Computed values

## orthorhombic AgMgVO4 (Pnma, No. 62), neutral Vac_V, V-rich limit
r2SCAN results
remark: ends as another defect, in which one Ag atom has left its own site and ends 0.9 Å from the empty one
change of net moment: 1 μB